We ran r²SCAN on C2Hf2V (R-3m) and found that its ΔH_f is -0.69 eV per atom.